DFT results

| crystal | symmetry | functional | electron effective mass [m_0] |
|---|---|---|---|
| CsCeHgBr₆ | P312 | r²SCAN+rVV10 | 1.10 |
| Rb2KCdBr5 | I4/mcm | r²SCAN+rVV10 | 0.47 |
| ordered SrI₀.₅Br₁.₅ | R3̄m | r²SCAN+rVV10 | 0.56 |
| MoSeCl3 | C2/c | r²SCAN+U+rVV10 | 43.00 |